{"compound": "NaGe30MoTe8Se24", "space_group": "R3m", "method": "r2SCAN+rVV10", "density [g/cm³]": 5.57, "energy above competing phases [meV/atom]": 95, "cohesive energy [eV/atom]": 3.50}
{"compound": "AuSc23Se24S24", "space_group": "No. 1", "method": "DFT (r2SCAN)", "formation energy [eV/atom]": -1.6}
{"compound": "Sr2ErNbO6", "space_group": "No. 12", "system": "(111) surface plane", "method": "DFT (r2SCAN)", "surface energy [J/m2]": 1.2}
{"compound": "Ba2Sr3V3O13", "space_group": "No. 2", "system": "(01-1) surface plane", "method": "r2SCAN+U", "adsorption energy of H on an anion [eV]": 0.37}
{"compound": "Sc23SnSe24S24", "space_group": "No. 1", "method": "DFT (r2SCAN)", "computed band gap [eV]": 0.6}
{"compound": "CuZr2(AsO4)3", "space_group": "No. 167", "method": "DFT (r2SCAN)", "shear modulus [GPa]": 19, "Young's modulus [GPa]": 53}
{"compound": "Ta5PtZn2", "space_group": "No. 115", "system": "(112) surface plane", "method": "DFT (r2SCAN)", "surface energy [J/m2]": 2.4}
{"compound": "V5B12", "space_group": "No. 191", "method": "DFT (r2SCAN)", "density [g/cm³]": 4.89, "energy above competing phases [meV/atom]": 44, "cohesive energy [eV/atom]": 6.38, "states at Fermi level [per eV per atom]": 0.39}